Simulation summary

monoclinic HfO2 [P21/c], Nb on Hf's site next to a vacancy of Hf, in the lowest form on its migration path
functional: DFT (r2SCAN)
remark: a rival form or path lies close; not checked against measurements
Ω<sub>rel</sub> for q = -3 with E<sub>F</sub> at the valence-band maximum: 5.5 Å³
trace of the relaxation volume tensor for q = -3, E<sub>F</sub> at the CBM: 2.9 Å³

Si2N2O [Cmc21], Al on Si's site, in its lowest form at each charge
functional: HSEsol
remark: not checked against measurements
V<sub>rel</sub> (q = 0): 6.3 Å³

wurtzite AlN [P63mc], Tc on Al's site, in its lowest form at each charge
functional: DD-r²SCAN
remark: not checked against measurements
V<sub>rel</sub> (q = 0): 4.5 Å³
dE_f/dε for biaxial strain in the (001) plane, tension positive, q = 0: -182 meV/%
slope of defect formation energy vs. axial tensile strain, uniaxial stress in the [100] direction, q = 0: -65 meV/%

HfZrO4 [Pc], interstitial K, an ordered alloy, in the lowest form on its migration path
functional: DFT (r2SCAN)
remark: a rival form or path lies close; not checked against measurements
Ω<sub>rel</sub> for q = +1 with E<sub>F</sub> at the valence-band maximum: 19.0 Å³
trace of the relaxation volume tensor for q = +1, E<sub>F</sub> at the CBM: 21.1 Å³